First-principles data

formula, space group, method, remark, K_0 [GPa]
HfZrTiN3, Imm2, PET-OMAD-S (machine-learned potential), -, 242
InCu3O2, R-3m, SevenNet-0 (machine-learned potential), doubtful: it relaxed to a cell whose proportions differ from the given one's by over 8%, 77
Cd4HgTe2Se3, Cm, Stillinger-Weber (force field), -, 48
Y2AlIn5, I4/mmm, r2SCAN meta-GGA, -, 62
Y4SbAsS3, P-6m2, DFT (PBEsol), "doubtful: differences from other cells or methods may come from unequal k-meshes, smearings or other settings", 67
Cd3HgSe4, P-43m, DFT (PBE), -, 44
Cd6TeS3Se2, Cm, SevenNet-l3i5 (machine-learned potential), -, 47
Y2ScInAl8N12, Cm, PET-OMAD-S (machine-learned potential), -, 171